At the DFT (r2SCAN) level, TiFe₄Al (space group F-43m) shows a shortest Fe–Fe bond length of 2.37 angstrom, a NN Fe–Al separation of 2.79 angstrom and a NN Ti–Fe separation of 2.80 angstrom. At the DFT (r2SCAN) level, TaCo₆Zn₅ (space group Cmmm) shows a NN Co–Zn separation of 2.47 angstrom and a NN Ta–Co separation of 2.52 angstrom. According to DFT (r2SCAN), Nb₅Ru₆In (space group P2/m) has a NN Nb–Ru separation of 2.69 angstrom and a NN Ru–In separation of 2.77 angstrom. At the DFT (r2SCAN) level, ZrCu5 (space group P6/mmm) shows a shortest Cu–Cu bond length of 2.41 angstrom and a NN Zr–Cu separation of 2.78 angstrom. At the r²SCAN+U level, Mn7V5O16 (space group P21/c) shows a NN Mn–O separation of 1.94 angstrom and a NN V–O separation of 1.98 angstrom. According to DFT (r2SCAN), LaRhPN (space group P4/nmm) has a NN P–N separation of 1.68 angstrom, a NN Rh–P separation of 2.35 angstrom and a NN La–N separation of 2.47 angstrom. At the r²SCAN+U level, Ba₂NbMoO₆ (space group Fm-3m) shows a NN Nb–O separation of 2.00 angstrom, a NN Mo–O separation of 2.12 angstrom and a NN Ba–O separation of 2.91 angstrom. According to DFT (r2SCAN), V₂Ni₆Cu (space group P4₂/mnm) has a NN Ni–Cu separation of 2.45 angstrom and a NN V–Ni separation of 2.45 angstrom. According to DFT (r2SCAN), CrRh8Pt2 (space group C2/m) has a shortest Rh–Rh bond length of 2.62 angstrom, a NN Cr–Rh separation of 2.66 angstrom and a NN Rh–Pt separation of 2.70 angstrom. At the DFT (r2SCAN) level, AuCu3-type LaSn₃ shows a NN La–Sn separation of 3.39 angstrom. At the DFT (r2SCAN) level, Tl3CeRh2S6 (space group C2/m) shows a NN Rh–S separation of 2.40 angstrom, a NN Ce–S separation of 2.72 angstrom and a NN Tl–S separation of 3.14 angstrom. According to r²SCAN+rVV10, CsHg2PuCl8 (space group P-1) has a NN Hg–Cl separation of 2.37 angstrom, a NN Pu–Cl separation of 2.66 angstrom and a NN Cs–Cl separation of 3.36 angstrom. At the r²SCAN+rVV10 level, Hg3Tl2S2 (space group Cmmm) shows a NN Hg–S separation of 2.31 angstrom, a NN Tl–S separation of 3.01 angstrom and a shortest Hg–Hg bond length of 3.13 angstrom. According to r²SCAN+U, Li₂Fe(CO₃)(PO₄) (space group P-1) has a NN C–O separation of 1.25 angstrom, a NN P–O separation of 1.53 angstrom, a NN Li–O separation of 1.92 angstrom and a NN Fe–O separation of 1.97 angstrom. At the DFT (r2SCAN) level, V₃Mo₆Cr₂ (space group C2/m) shows a shortest Cr–Cr bond length of 2.50 angstrom, a NN V–Mo separation of 2.60 angstrom and a shortest Mo–Mo bond length of 2.65 angstrom. According to r²SCAN+U+rVV10, KMnBrCl2 (space group P4/mmm) has a NN Mn–Cl separation of 2.50 angstrom, a NN Mn–Br separation of 2.68 angstrom and a NN K–Br separation of 3.53 angstrom. According to DFT (r2SCAN), CoNi₁₂Ga₃ (space group P4/mmm) has a NN Co–Ni separation of 2.46 angstrom, a shortest Ni–Ni bond length of 2.46 angstrom and a NN Ni–Ga separation of 2.49 angstrom. At the r²SCAN+rVV10 level, K₂SCl₄ (space group I4/mmm) shows a NN S–Cl separation of 2.36 angstrom and a NN K–Cl separation of 3.19 angstrom. At the DFT (r2SCAN) level, tetragonal BaC₂ (space group I4/mmm) shows a shortest C–C bond length of 1.25 angstrom and a NN Ba–C separation of 2.99 angstrom. At the r²SCAN+rVV10 level, NaGaHfCl₆ (space group P-31c) shows a NN Hf–Cl separation of 2.46 angstrom, a NN Na–Cl separation of 2.75 angstrom and a NN Ga–Cl separation of 2.97 angstrom. At the r²SCAN+rVV10 level, Rb₃Np₂HfS₆ (space group C2/m) shows a NN Hf–S separation of 2.61 angstrom, a NN Np–S separation of 2.81 angstrom and a NN Rb–S separation of 3.23 angstrom. At the r²SCAN+rVV10 level, C₁₃H₁₅FN₂O₂ (space group C2/c) shows a NN H–O separation of 0.98 angstrom, a NN H–N separation of 1.02 angstrom, a NN C–H separation of 1.08 angstrom, a NN C–N separation of 1.32 angstrom, a shortest C–C bond length of 1.37 angstrom and a NN H–F separation of 1.59 angstrom. At the r²SCAN+U+rVV10 level, NaTl₂MnBr₆ (space group P-1) shows a NN Mn–Br separation of 2.47 angstrom, a NN Na–Br separation of 2.86 angstrom and a NN Tl–Br separation of 3.25 angstrom. According to r²SCAN+rVV10, Tl₂BaNbCl₈ (space group P2/m) has a NN Nb–Cl separation of 2.34 angstrom, a NN Tl–Cl separation of 3.01 angstrom and a NN Ba–Cl separation of 3.07 angstrom.